Simulation summary

The reaction Si-O + HF → Si-F + H-O of one molecule with one Si-O bond in vitreous MgSiO₃ (at a 1.62 Å scissile bond chosen as representative, where the attacked silicon has 4 O ligands and the leaving oxygen binds 1 Si and 2 Mg at 98° and 130° to the bond) was studied in r2SCAN+rVV10 (remark: a learned potential made the glass; the highest of 2 saddles), where its calculated gap of the cell at Γ (at the transition state) equals 4.62 eV.
Within r2SCAN+rVV10 with PBEsol's Born charges and ε∞, rutile TiO2 with 4 F for O and 1 Ti vacancy in 8 formula units (lowest arrangement found, stress-free, space group C2/m, the ideal rutile cell's axes a ≤ b, single domain at 0 K and fixed strain) (remark: this method missed its lab check; undoped rutile TiO2 comes out much too soft) is found to have a lowest principal static permittivity of 49.2, a middle principal static permittivity of 59.7 and a highest principal static permittivity of 117.
Within HISS, an O vacancy near the interface of SiO₂ on the polar faces of 4H-SiC (0.7 Å into the amorphous SiO2 from interface 2, the C face, (000-1), of 4H-SiC against SiO2, at a site bonded to 1 C + 1 Si, Fermi level at the VBM of 4H-SiC, against O2 molecules) (remark: one site in one model; the defect moves or rebonds away from this site; not checked against measurements) is found to have a formation energy (charge -2) of 11.48 eV.
Mo at a Σ = 13 (314̄0)[0001] symmetric tilt GB in hexagonal close-packed Ru (substitutional at a Ru site 2.5 Å from the GB plane, one solute per 0.83 nm²) was studied in DFT-r2SCAN (remark: this method missed its lab check), where its segregation energy from a substitutional site in bulk Ru (negative if bound) equals -0.26 eV.
Within transition-state theory on rev-vdW-DF2//r2SCAN+rVV10, the reaction SiCl2(g) + H* → SiHCl2* (insertion in a surface bond) at a surface Si atom on H-covered Si(001)-2×1, strained by −3.0% in its plane (2.22 nm² simulation cell) (remark: not checked against measurements) is found to have a log10 of the rate of crossing the barrier in s⁻¹ (from the gas at 1 Torr, per free site, 400 °C) of 0.0, a log10 of the rate of crossing the barrier in s⁻¹ (from the gas at 1 Torr, per free site, 600 °C) of 0.4, a log10 of the rate of crossing the barrier in s⁻¹ (from the gas at 1 Torr, per free site, 800 °C) of 0.7, a log10 of the rate of crossing the barrier in s⁻¹ (from the gas at 1 Torr, per free site, 1000 °C) of 0.9, a log10 of the rate constant of crossing the barrier in s⁻¹ (from the adsorbed state, 400 °C) of 8.2 and a log10 of the rate constant of crossing the barrier in s⁻¹ (from the adsorbed state, 600 °C) of 9.2.
Within DFT-r2SCAN, the Σ29 (730)[001] symmetric tilt grain boundary in rock-salt TiN is found to have a radius of the largest interstitial hole, to the nearest nucleus of 2.31 Å.
Within HSE06 ΔSCF, the mean line of the regular Si atoms inside the amorphous SiO2 in a stack of SiO₂ on (001)-oriented Si₀.₇₅Ge₀.₂₅ strained to match the silicon lattice (remark: one small model of the interface; the alloy is an ordered stand-in; the frozen core made Si's shifts 12% too large in test molecules; includes this model's interface dipole) is found to have a core-level Si 2p binding-energy shift (relative to the mean line inside the Si0.75Ge0.25) of 4.19 eV.
Within r2SCAN+rVV10, the reaction HfCl4 → HfCl4* (between the inhibitors) at a full inhibitor layer of trimethoxy(propyl)silane (bound by Si(nPr)(OMe)3 + H* → SiC5H13O2* + CH4O; 2.0 per nm²) on amorphous TiO2 with 4.1 OH per nm² (1.46 nm² cell) (remark: not checked against measurements; one patch of a glass that a learned potential made) is found to have a reaction energy (from the separated reactants to the adsorbed products) of -1.96 eV.
the (10-11)[1-210] symmetric tilt grain boundary in hcp Zr was studied in DFT-r2SCAN (remark: not checked against measurements; r2SCAN puts another bulk phase lower), where its work of separation equals 3.30 J/m².
A Te_O center in monoclinic zirconium(IV) oxide (3-fold Zr-coordinated O site, mean distance 2.09 Å, total magnetic moment 1 μB for q = +1 and 0 μB for q = 0) was studied in HISS (remark: it has rearranged away from the named sites; one charge is never the lowest (negative U); such barriers missed their lab check, and real ones can be far lower), where its classical capture barrier from the configuration-coordinate curves (electron capture at charge +1) equals 0.61 eV and its Marcus capture barrier (electron capture at charge +1) equals 0.78 eV.
an unsupported 12-cation-layer slab model of the (101̄0) surface of α-Al₂O₃ (corundum, R3̄c) (indices based on a 4.8 × 4.8 × 13.0 Å unit cell, bare surfaces) was studied in LDA on r2SCAN+rVV10 geometries (remark: not checked against measurements), where its surface energy (mean of both faces) equals 2.60 J/m2, its energy relative to the bulk α (corundum, R-3c) phase equals 415.9 meV per cation and its magnitude of the difference between its faces' vacuum levels equals 0.00 eV.
GaN (wurtzite), Sr content 8.33% and Ti content 8.33% of cation sites (relaxed lattice parameters and positions (zero stress), one Ga₄₀Sr₄Ti₄N₄₈ SQS, no configurational averaging) was studied in r2SCAN+rVV10, where its mean Born effective charge of Ga (perpendicular to c) equals 2.69 e, its mean Born effective charge of Ga (along c) equals 2.82 e, its mean Born effective charge of Sr (perpendicular to c) equals 2.32 e, its mean Born effective charge of Sr (along c) equals 2.56 e, its mean Born effective charge of Ti (perpendicular to c) equals 3.60 e and its mean Born effective charge of Ti (along c) equals 4.12 e.
Within DFT-HSE06, a F_N center in gallium mononitride (charge +1, spin 1/2, about Cs symmetry, nucleus: N with 4 Ga at 1.94 to 1.95 Å, 1.95 Å from the atom with the most spin, mean of 2 alike) (remark: this charge is never the stable one) is found to have a principal ¹⁴N hyperfine value (smallest in size) of 21.2 MHz, a principal ¹⁴N hyperfine value (middle in size) of 21.3 MHz, a principal ¹⁴N hyperfine value (largest in size) of 29.1 MHz and a core-polarization part of the isotropic ¹⁴N hyperfine coupling of -2.17 MHz.
An O_C center in zinc-blende carborundum (3C polytype, charge +1, spin 1/2, about Td symmetry, nucleus: C with 4 Si at 1.89 Å, 5.53 Å from the atom with the most spin, mean of 8 alike) was studied in PBEsol on HSE06 geometries (remark: the cell is far too small for this state), where its isotropic ¹³C hyperfine coupling a equals 14.3 MHz, its axial ¹³C hyperfine coupling b (A∥ = a + 2b) equals 0.01 MHz and its net spin on the atom (in its Voronoi cell) equals 0.002 electrons.
Within DFT-r2SCAN, Ta at the coincidence interface of Ru(0001) with Al-terminated α-Al2O3(0001) (one solute atom per 0.76 nm², matched at 3:1 surface cells, rotated by 30°, Al2O3 strained by -1.6% and -1.6%) (remark: not checked against measurements; an idealized interface, with no sites tried inside the Al2O3; the cell's two interfaces act on each other across the thin layer; a lower structure may exist; a lower, rearranged form isn't counted) is found to have a free-surface segregation energy from a substitutional site in bulk Ru (negative if bound) (solute on the Ru fracture surface) of -0.41 eV.
Within a mean-field microkinetic model on r2SCAN+rVV10//rev-vdW-DF2 (worse than guessing on published processes), the Sc(acac)3/AlI₃/H₂ thermal ALD process for Al₃Sc on Al/Sc-terminated Al₃Sc(111) (doses: 10 Pa for 2 s then 100 Pa for 10 s then 100 Pa for 10 s, with 5 s purges, acac: acetylacetonate) (remark: this model missed its lab check; the model has no sink for the precursor's carbon, so any that stays limits growth; no growth of Al3Sc, with solid C favoured; that may be false, as this functional puts deposition too far uphill; not yet steady) is found to have a net Al growth per cycle (300 °C) of -0.011 atoms/nm² and a net Sc growth per cycle (300 °C) of 0.00 atoms/nm².